Simulation summary

Q: What does r2SCAN+rVV10 give for MnTe5 (Cmmm)?
A: The ratio of the second-greatest to the greatest of the three principal plasma energies is 0.29, the share of sunlight that a flat surface absorbs is 30 %, the transmittance of daylight through a film 10 nm thick is 28 %, the plasmonic quality −ε1/ε2 at 633 nm is 0.97, the reflectance at 633 nm is 74 % and the contrast of the reflectance between polarisations at 633 nm is 13 points.

Task: estimate the r2SCAN+rVV10 result for BiTe (R3m).
Answer: ratio of the second-greatest to the greatest of the three principal plasma energies 1, share of sunlight that a flat surface absorbs 37 %, plasmonic quality −ε1/ε2 at 350 nm 1.38, reflectance at 350 nm 74 % and contrast of the reflectance between polarisations at 350 nm 6 points

Task: estimate the r²SCAN result for Sc3SiN2 (P63/mmc).
Answer: ratio of the second-greatest to the greatest of the three principal plasma energies 1, share of sunlight that a flat surface absorbs 48 %, transmittance of daylight through a film 200 nm thick 0.00 %, plasmonic quality −ε1/ε2 at 555 nm 0.04, reflectance at 555 nm 45 % and contrast of the reflectance between polarisations at 555 nm 17 points

Task: estimate the r²SCAN result for Be2MoC2 (P-3m1).
Answer: ratio of the second-greatest to the greatest of the three principal plasma energies 1, share of sunlight that a flat surface absorbs 46 %, transmittance of daylight through a film 10 nm thick 40 %, plasmonic quality −ε1/ε2 at 633 nm 0.14, reflectance at 633 nm 52 % and contrast of the reflectance between polarisations at 633 nm 26 points

Task: estimate the r²SCAN result for Nb2LaO6 (Pnma) (remark: only rough, in a semimetal).
Answer: ratio of the second-greatest to the greatest of the three principal plasma energies 0.24

Q: What does r²SCAN give for TiLiO2 (Fd-3m)?
A: The ratio of the second-greatest to the greatest of the three principal plasma energies is 1, the share of sunlight that a flat surface absorbs is 60 %, the transmittance of daylight through a film 10 nm thick is 95 %, the plasmonic quality −ε1/ε2 at 633 nm is 1.16, the reflectance at 633 nm is 51 % and the redness a* less yellowness b* is 17.

Q: What does r²SCAN give for Li2BaNd2Sc2Te6 (R-3m)?
A: The ratio of the second-greatest to the greatest of the three principal plasma energies is 1, the share of sunlight that a flat surface absorbs is 60 %, the transmittance of daylight through a film 10 nm thick is 84 %, the plasmonic quality −ε1/ε2 at 633 nm is 0.09, the reflectance at 633 nm is 24 % and the contrast of the reflectance between polarisations at 633 nm is 43 points.

Q: What does r²SCAN give for Y2Ca3Te2SeS2 (R3m) (wavelength: 633, thickness: 10) (remark: only rough, in a semimetal)?
A: The ratio of the second-greatest to the greatest of the three principal plasma energies is 1.

Task: estimate the r²SCAN result for Zr7Se12 (P-31m).
Answer: ratio of the second-greatest to the greatest of the three principal plasma energies 1, share of sunlight that a flat surface absorbs 65 %, transmittance of daylight through a film 10 nm thick 38 %, plasmonic quality −ε1/ε2 at 633 nm 0.00, reflectance at 633 nm 31 % and contrast of the reflectance between polarisations at 633 nm 9 points

Task: estimate the r²SCAN result for Ga2Pt2Ca3 (Pbcm).
Answer: ratio of the second-greatest to the greatest of the three principal plasma energies 0.71, share of sunlight that a flat surface absorbs 40 %, transmittance of daylight through a film 10 nm thick 34 %, plasmonic quality −ε1/ε2 at 633 nm 0.42, reflectance at 633 nm 60 % and contrast of the reflectance between polarisations at 633 nm 24 points

Q: What does r²SCAN give for Zn5CuPd3 (P-31m)?
A: The ratio of the second-greatest to the greatest of the three principal plasma energies is 1, the share of sunlight that a flat surface absorbs is 19 %, the transmittance of daylight through a film 10 nm thick is 60 %, the plasmonic quality −ε1/ε2 at 633 nm is 4.95, the reflectance at 633 nm is 90 % and the contrast of the reflectance between polarisations at 633 nm is 1 points.

Task: estimate the r²SCAN result for Al12Mg12Ca5 (I-43m).
Answer: ratio of the second-greatest to the greatest of the three principal plasma energies 1, share of sunlight that a flat surface absorbs 28 %, transmittance of daylight through a film 10 nm thick 13 %, plasmonic quality −ε1/ε2 at 250 nm 2.52, reflectance at 250 nm 76 % and contrast of the reflectance between polarisations at 250 nm 0 points

Q: What does r²SCAN give for GaY2SiI2 (P3m1)?
A: The ratio of the second-greatest to the greatest of the three principal plasma energies is 1, the share of sunlight that a flat surface absorbs is 62 %, the transmittance of daylight through a film 200 nm thick is 1 %, the plasmonic quality −ε1/ε2 at 555 nm is 0.00, the reflectance at 555 nm is 33 % and the contrast of the reflectance between polarisations at 555 nm is 3 points.

Task: estimate the r²SCAN result for Nb2N3 (Pnma).
Answer: ratio of the second-greatest to the greatest of the three principal plasma energies 0.66, share of sunlight that a flat surface absorbs 61 %, transmittance of daylight through a film 10 nm thick 35 %, plasmonic quality −ε1/ε2 at 532 nm 0.00, reflectance at 532 nm 39 % and contrast of the reflectance between polarisations at 532 nm 6 points

Q: What does r²SCAN give for Bi5NiSrNa3 (P21/m)?
A: The ratio of the second-greatest to the greatest of the three principal plasma energies is 0.98, the share of sunlight that a flat surface absorbs is 34 %, the transmittance of daylight through a film 10 nm thick is 63 %, the plasmonic quality −ε1/ε2 at 633 nm is 2.25, the reflectance at 633 nm is 66 % and the contrast of the reflectance between polarisations at 633 nm is 69 points.

Q: What does r²SCAN give for Pd4ZnAl3 (R3)?
A: The ratio of the second-greatest to the greatest of the three principal plasma energies is 1, the share of sunlight that a flat surface absorbs is 37 %, the transmittance of daylight through a film 10 nm thick is 35 %, the plasmonic quality −ε1/ε2 at 800 nm is 0.57, the reflectance at 800 nm is 61 % and the contrast of the reflectance between polarisations at 800 nm is 5 points.

Q: What does r²SCAN give for BiSnAg2CaLi (P-4m2)?
A: The ratio of the second-greatest to the greatest of the three principal plasma energies is 1, the share of sunlight that a flat surface absorbs is 47 %, the transmittance of daylight through a film 10 nm thick is 62 %, the plasmonic quality −ε1/ε2 at 633 nm is 0.27, the reflectance at 633 nm is 37 % and the contrast of the reflectance between polarisations at 633 nm is 6 points.

Q: What does r²SCAN give for IrLa3 (Pnma)?
A: The ratio of the second-greatest to the greatest of the three principal plasma energies is 0.98, the share of sunlight that a flat surface absorbs is 39 %, the transmittance of daylight through a film 10 nm thick is 32 %, the plasmonic quality −ε1/ε2 at 633 nm is 0.45, the reflectance at 633 nm is 61 % and the contrast of the reflectance between polarisations at 633 nm is 5 points.

Q: What does r²SCAN give for Ba5Bi6O18 (R3)?
A: The ratio of the second-greatest to the greatest of the three principal plasma energies is 1, the share of sunlight that a flat surface absorbs is 73 %, the transmittance of daylight through a film 10 nm thick is 77 %, the plasmonic quality −ε1/ε2 at 633 nm is 0.00, the reflectance at 633 nm is 12 % and the contrast of the reflectance between polarisations at 633 nm is 7 points.

Q: What does r²SCAN give for HgMg2 (P6222)?
A: The ratio of the second-greatest to the greatest of the three principal plasma energies is 1, the share of sunlight that a flat surface absorbs is 16 %, the transmittance of daylight through a film 10 nm thick is 18 %, the plasmonic quality −ε1/ε2 at 300 nm is 3.36, the reflectance at 300 nm is 83 % and the contrast of the reflectance between polarisations at 300 nm is 1 points.

Q: What does r²SCAN give for AlZn (I41md)?
A: The ratio of the second-greatest to the greatest of the three principal plasma energies is 1, the share of sunlight that a flat surface absorbs is 20 %, the transmittance of daylight through a film 10 nm thick is 7 %, the plasmonic quality −ε1/ε2 at 633 nm is 0.33, the reflectance at 633 nm is 71 % and the contrast of the reflectance between polarisations at 633 nm is 13 points.

Q: What does r²SCAN give for Y3BaTe4 (P63mc)?
A: The ratio of the second-greatest to the greatest of the three principal plasma energies is 1, the share of sunlight that a flat surface absorbs is 55 %, the transmittance of daylight through a film 200 nm thick is 6 %, the plasmonic quality −ε1/ε2 at 555 nm is 0.00, the reflectance at 555 nm is 9 % and the contrast of the reflectance between polarisations at 555 nm is 4 points.

Q: What does r²SCAN give for Al5ScN5 (P3m1)?
A: The ratio of the second-greatest to the greatest of the three principal plasma energies is 1, the share of sunlight that a flat surface absorbs is 77 %, the transmittance of daylight through a film 200 nm thick is 6 %, the plasmonic quality −ε1/ε2 at 555 nm is 0.00, the reflectance at 555 nm is 17 % and the contrast of the reflectance between polarisations at 555 nm is 8 points.

Task: estimate the r²SCAN result for NbSe2 (P63/mmc).
Answer: ratio of the second-greatest to the greatest of the three principal plasma energies 1, share of sunlight that a flat surface absorbs 65 %, transmittance of daylight through a film 10 nm thick 49 %, plasmonic quality −ε1/ε2 at 633 nm 0.00, reflectance at 633 nm 29 % and contrast of the reflectance between polarisations at 633 nm 3 points

Task: estimate the r²SCAN result for VRu2Rh8Ir (I4/mmm).
Answer: ratio of the second-greatest to the greatest of the three principal plasma energies 1, share of sunlight that a flat surface absorbs 20 %, transmittance of daylight through a film 10 nm thick 8 %, plasmonic quality −ε1/ε2 at 633 nm 0.77, reflectance at 633 nm 79 % and contrast of the reflectance between polarisations at 633 nm 2 points

Task: estimate the r²SCAN result for MoSnO4 (P21/c).
Answer: ratio of the second-greatest to the greatest of the three principal plasma energies 0.91, share of sunlight that a flat surface absorbs 74 %, transmittance of daylight through a film 200 nm thick 19 %, plasmonic quality −ε1/ε2 at 555 nm 0.00, reflectance at 555 nm 11 % and contrast of the reflectance between polarisations at 555 nm 10 points

Q: What does r²SCAN give for TaSnSe2 (P63/mmc)?
A: The ratio of the second-greatest to the greatest of the three principal plasma energies is 1, the share of sunlight that a flat surface absorbs is 50 %, the transmittance of daylight through a film 10 nm thick is 47 %, the plasmonic quality −ε1/ε2 at 633 nm is 0.09, the reflectance at 633 nm is 49 % and the contrast of the reflectance between polarisations at 633 nm is 18 points.

Task: estimate the r2SCAN+D4 result for Zr3Te4Se2 (C2/m) (remark: only rough, in a semimetal).
Answer: ratio of the second-greatest to the greatest of the three principal plasma energies 0.76

Task: estimate the r2SCAN+rVV10 result for Au2AgRb2 (Immm).
Answer: ratio of the second-greatest to the greatest of the three principal plasma energies 0.82, share of sunlight that a flat surface absorbs 52 %, transmittance of daylight through a film 10 nm thick 60 %, plasmonic quality −ε1/ε2 at 633 nm 0.47, reflectance at 633 nm 43 % and contrast of the reflectance between polarisations at 633 nm 52 points

Task: estimate the r²SCAN result for CuAu3Ga4Al4 (P-43m).
Answer: ratio of the second-greatest to the greatest of the three principal plasma energies 1, share of sunlight that a flat surface absorbs 31 %, transmittance of daylight through a film 10 nm thick 35 %, plasmonic quality −ε1/ε2 at 633 nm 0.32, reflectance at 633 nm 48 % and contrast of the reflectance between polarisations at 633 nm 0 points

Q: What does r²SCAN give for Bi6PbS4 (R-3m) (remark: only rough, in a semimetal)?
A: The ratio of the second-greatest to the greatest of the three principal plasma energies is 1.

Task: estimate the r²SCAN result for Al2Cu3 (P-3m1).
Answer: ratio of the second-greatest to the greatest of the three principal plasma energies 1, share of sunlight that a flat surface absorbs 31 %, transmittance of daylight through a film 10 nm thick 39 %, plasmonic quality −ε1/ε2 at 633 nm 1.24, reflectance at 633 nm 76 % and contrast of the reflectance between polarisations at 633 nm 0 points